At the DFT-HSE06 level, a slab cut parallel to the (010) plane of AgFeY3 (roughly 8 angstroms thick, using the ordered phase's crystallographic axes, outermost silver atoms replaced by copper) shows a net magnetic moment μ of 0.1 Bohr magnetons per atom.
At the EAM (force field) level, Fe2Ta5Ti (P-4m2) shows an atomic volume of 17 Å³ per atom.
According to DFT-HSE06, the neutral arsenic vacancy (5-fold site) in neptunium diarsenide (P4/nmm) (24 atoms/cell) has a near-Fermi-level density of states (DOS, window half-width ≈ 0.4 eV) of 0.332 states/eV per atom, an electron spin polarization in an energy window around EF of 22.14 %, a total spin magnetic moment of the cell of 25.31 μ_B and a largest local spin magnetic moment μ_spin of 3.077 μ_B.
At the DFT-PBEsol level, the neutral molybdenum vacancy in A15 GeMo3 (Pm-3n) (32 atoms/cell) shows an average outward movement of the atoms coordinating the defect site of -0.040 Å and a maximum change in position of a host atom of 0.114 Å.
According to r2SCAN+SOC, a molybdenum atom occupying a copper lattice site in rhombohedral CuLaO3 (substituted fraction x = 1/8) (remark: doubtful) has a ΔE_sub of -6.0 eV.
According to SCAN+rVV10, a rhodium atom occupying a cobalt lattice site in a sheet of AlCl6Co (substituted fraction x = 1/4) has an electron affinity χ of 5.4 eV.
At the DFT-HSE06 level, the (11-20) Al4AsN2P surface (P3m1) (5.3-Å-thick slab) shows an electron affinity χ of 3.5 eV.
At the DFT-r2SCAN level, Sb2ScY (P-3m1) shows an atomic volume of 28 Å³ per atom.
At the DFT (LDA) level, a 2D form of HfSeTe (P-3m1) (layer count 2) shows a near-Fermi-level density of states (DOS, window half-width ≈ 0.2 eV) of 0.214 states/eV per atom.
According to HISS, the (110) Bi2MgSr2 surface (Cmc21) (9.4-Å-thick slab) has a calculated energy gap of 1.0 eV.
At the DFT-HSE06 level, Sn substituting for Ga (site 1 of 2) in Ga2AlN3 (P31m) (1 in 12) (remark: doubtful: it includes the strain energy of another functional's geometry) shows a ΔE_sub of 4.0 eV.
At the OFR2 level, S substituting for O in Ra2ScPtO6 (Fm-3m) (1 in 24) shows a near-Fermi-level density of states (DOS, window half-width ≈ 0.4 eV) of 0.558 states/eV per atom.